According to GGA-PBE, a sheet of HfZrPt2Se8 has a ΔE_mix vs. isostructural 2D ZrPtSe4 and 2D HfPtSe4 of 0.012 meV per atom.
At the GGA-PBE level, a (0001)-oriented β-Si3N4 surface (5.9 Å film) shows an E_vac − E_CBM of 3.9 eV. In experiments on Si3N4 (amorphous), the electron affinity is 2 eV.
According to GGA-PBEsol, a (10-11)-oriented rhombohedral Al4C3 surface (14.4 Å film) has an E_vac − E_CBM of 2.9 eV.
At the r²SCAN+D3(BJ) level, a neutral Te-on-Se antisite (site 1 of 2) in W2SSe2Te in P3m1 (24-atom cell) shows an average outward displacement of the defect's nearest neighbors of 0.047 Å and a largest atomic shift in the host crystal of 0.049 Å.